| formula | space group | functional | remark | result |
|---|---|---|---|---|
| lanthanum silver oxysulfide | P4/nmm | r²SCAN + spin-orbit coupling | - | undoped carriers of each sign (900 K) 1.4e+15 per cm³ |
| Ga3InN4 | Cm | r²SCAN + spin-orbit coupling | - | undoped carriers of each sign (900 K) 7e+15 per cm³ |
| Al2Cu2TeS3 | C2 | r²SCAN + spin-orbit coupling | - | undoped carriers of each sign (900 K) 3.6e+15 per cm³ |
| Ca3RhC3N3 | P6_3/m | HSE06 + spin-orbit coupling | - | undoped carriers of each sign (900 K) 1.3e+17 per cm³ |
| lead diselenide | Pa-3 | r²SCAN + spin-orbit coupling | The undoped crystal's own electrons and holes change the coefficient by 10 μV/K or more up to 10¹⁸ per cm³ at 300 K, up to 10¹⁹ at 600 K and up to 10¹⁹ at 900 K, and the second set's often at heavier doping and lower temperature too. Those values hang on the gap, and on giving electrons and holes the same relaxation time. r2SCAN usually makes a gap too narrow. HSE06 gives these bands a gap of 0.32 eV | undoped carriers of each sign (300 K) 1.3e+17 per cm³; undoped carriers of each sign (600 K) 3e+18 per cm³; undoped carriers of each sign (900 K) 1.7e+19 per cm³ |
| SnAu2BaSe3S | P1 | HSE06 + spin-orbit coupling | - | undoped carriers of each sign (600 K) 1.1e+14 per cm³; undoped carriers of each sign (900 K) 1.7e+16 per cm³ |
| CdAg2SiSe4 | I-42m | r²SCAN + spin-orbit coupling | The undoped crystal's own electrons and holes change the coefficient by 10 μV/K or more up to 10¹⁹ per cm³ at 900 K, and the second set's often at heavier doping and lower temperature too. Those values hang on the gap, and on giving electrons and holes the same relaxation time. r2SCAN usually makes a gap too narrow. HSE06 gives these bands a gap of 1.40 eV | undoped carriers of each sign (600 K) 1.1e+16 per cm³; undoped carriers of each sign (900 K) 3.2e+17 per cm³ |
| Ag2HgSnSe4 | Pmn21 | r²SCAN + spin-orbit coupling | The undoped crystal's own electrons and holes change the coefficient by 10 μV/K or more up to 10¹⁹ per cm³ at 300 K, up to 10²⁰ at 600 K and up to 10²⁰ at 900 K, and the second set's often at heavier doping and lower temperature too. Those values, of which some even have their sign reversed, hang on the gap, and on giving electrons and holes the same relaxation time. r2SCAN usually makes a gap too narrow. HSE06 gives these bands a gap of 0.41 eV | undoped carriers of each sign (300 K) 1.4e+18 per cm³; undoped carriers of each sign (600 K) 5.3e+18 per cm³; undoped carriers of each sign (900 K) 1.3e+19 per cm³ |
| Ba3Al2P4 | C2/c | HSE06 + spin-orbit coupling | - | undoped carriers of each sign (900 K) 2.8e+15 per cm³ |
| CuPSe4 | C2/c | r²SCAN + spin-orbit coupling | The undoped crystal's own electrons and holes change the coefficient by 10 μV/K or more up to 10¹⁸ per cm³ at 600 K and up to 10²⁰ at 900 K, and the second set's often at heavier doping and lower temperature too. Those values, of which some even have their sign reversed, hang on the gap, and on giving electrons and holes the same relaxation time. r2SCAN usually makes a gap too narrow. HSE06 gives these bands a gap of 1.24 eV | undoped carriers of each sign (600 K) 4.3e+17 per cm³; undoped carriers of each sign (900 K) 8.9e+18 per cm³ |
| half-Heusler yttrium palladium bismuthide | F-43m | r²SCAN + spin-orbit coupling | The undoped crystal's own electrons and holes change the coefficient by 10 μV/K or more up to 10¹⁹ per cm³ at 300 K, up to 10²⁰ at 600 K and up to 10²⁰ at 900 K, and the second set's often at heavier doping and lower temperature too. Those values, of which some even have their sign reversed, hang on the gap, and on giving electrons and holes the same relaxation time. HSE06 gives these bands a gap of 0.12 eV | undoped carriers of each sign (300 K) 6.7e+18 per cm³; undoped carriers of each sign (600 K) 3e+19 per cm³; undoped carriers of each sign (900 K) 6.5e+19 per cm³ |
| Bi2TeSe2 | R3m | r²SCAN + spin-orbit coupling | The undoped crystal's own electrons and holes change the coefficient by 10 μV/K or more up to 10¹⁸ per cm³ at 300 K, up to 10¹⁹ at 600 K and up to 10²⁰ at 900 K, and the second set's often at heavier doping and lower temperature too. Those values, of which some even have their sign reversed, hang on the gap, and on giving electrons and holes the same relaxation time. r2SCAN usually makes a gap too narrow. HSE06 gives these bands a gap of 0.06 eV | undoped carriers of each sign (300 K) 7.9e+17 per cm³; undoped carriers of each sign (600 K) 6.8e+18 per cm³; undoped carriers of each sign (900 K) 2.3e+19 per cm³ |
| NiTa2Se7 | C2/m | HSE06 + spin-orbit coupling | - | undoped carriers of each sign (300 K) 2e+20 per cm³; undoped carriers of each sign (600 K) 2.2e+20 per cm³; undoped carriers of each sign (900 K) 2.7e+20 per cm³ |
| AgIn(SeO4)2 | C2/m | r²SCAN + spin-orbit coupling | The undoped crystal's own electrons and holes change the coefficient by 10 μV/K or more up to 10¹⁸ per cm³ at 900 K, and the second set's often at heavier doping and lower temperature too. Those values hang on the gap, and on giving electrons and holes the same relaxation time. r2SCAN usually makes a gap too narrow. HSE06 gives these bands a gap of 2.76 eV; The holes are so heavy that they may hop rather than move in bands, which the calculation assumes | undoped carriers of each sign (900 K) 3.4e+16 per cm³ |
| AuSr2P | P2_1/m | HSE06 + spin-orbit coupling | - | undoped carriers of each sign (600 K) 1.2e+15 per cm³; undoped carriers of each sign (900 K) 1.2e+17 per cm³ |
| WTb3B7 | Cmcm | hybrid DFT (HSE06) | - | undoped carriers of each sign (300 K) 1.7e+20 per cm³; undoped carriers of each sign (600 K) 3.2e+20 per cm³; undoped carriers of each sign (900 K) 5.4e+20 per cm³ |
| rock-salt lanthanum monophosphide | - | r²SCAN + spin-orbit coupling | The undoped crystal's own electrons and holes change the coefficient by 10 μV/K or more up to 10¹⁹ per cm³ at 300 K, up to 10²⁰ at 600 K and up to 10²⁰ at 900 K, and the second set's often at heavier doping and lower temperature too. Those values, of which some even have their sign reversed, hang on the gap, and on giving electrons and holes the same relaxation time. r2SCAN usually makes a gap too narrow. HSE06 gives these bands a gap of 0.07 eV | undoped carriers of each sign (300 K) 3.8e+18 per cm³; undoped carriers of each sign (600 K) 2.1e+19 per cm³; undoped carriers of each sign (900 K) 5.4e+19 per cm³ |
| Al4CdSb4S | R3m | r²SCAN + spin-orbit coupling | The undoped crystal's own electrons and holes change the coefficient by 10 μV/K or more up to 10¹⁸ per cm³ at 900 K, and the second set's often at heavier doping and lower temperature too. Those values hang on the gap, and on giving electrons and holes the same relaxation time. r2SCAN usually makes a gap too narrow. HSE06 gives these bands a gap of 1.14 eV | undoped carriers of each sign (600 K) 4.2e+15 per cm³; undoped carriers of each sign (900 K) 1.3e+17 per cm³ |
| Ru2B3 | P6_3/mmc | r²SCAN + spin-orbit coupling | The undoped crystal's own electrons and holes change the coefficient by 10 μV/K or more up to 10²¹ per cm³ at 300 K, up to 10²¹ at 600 K and up to 10²¹ at 900 K, and the second set's often at heavier doping and lower temperature too. Those values hang on the overlap, and on giving electrons and holes the same relaxation time. r2SCAN can close a real gap | undoped carriers of each sign (300 K) 1.2e+22 per cm³; undoped carriers of each sign (600 K) 1.2e+22 per cm³; undoped carriers of each sign (900 K) 1.2e+22 per cm³ |
| chromium diphosphide | C2/m | HSE06 + spin-orbit coupling | - | undoped carriers of each sign (300 K) 8.8e+20 per cm³; undoped carriers of each sign (600 K) 9.1e+20 per cm³; undoped carriers of each sign (900 K) 9.7e+20 per cm³ |
| Sb2Se3 | C2/m | r²SCAN + spin-orbit coupling | The undoped crystal's own electrons and holes change the coefficient by 10 μV/K or more up to 10¹⁸ per cm³ at 600 K and up to 10¹⁹ at 900 K, and the second set's often at heavier doping and lower temperature too. Those values, of which some even have their sign reversed, hang on the gap, and on giving electrons and holes the same relaxation time. r2SCAN usually makes a gap too narrow. HSE06 gives these bands a gap of 0.75 eV | undoped carriers of each sign (300 K) 2.5e+14 per cm³; undoped carriers of each sign (600 K) 2.6e+17 per cm³; undoped carriers of each sign (900 K) 4.1e+18 per cm³ |
| SrCaMg2Sn2 | P3m1 | HSE06 + spin-orbit coupling | - | undoped carriers of each sign (300 K) 1.6e+20 per cm³; undoped carriers of each sign (600 K) 1.8e+20 per cm³; undoped carriers of each sign (900 K) 2.1e+20 per cm³ |
| orthorhombic Ni2BaP4 | - | HSE06 + spin-orbit coupling | - | undoped carriers of each sign (300 K) 1.8e+21 per cm³; undoped carriers of each sign (600 K) 1.9e+21 per cm³; undoped carriers of each sign (900 K) 1.9e+21 per cm³ |
| In4SeS3 | Pmn2_1 | HSE06 + spin-orbit coupling | - | undoped carriers of each sign (900 K) 1.5e+16 per cm³ |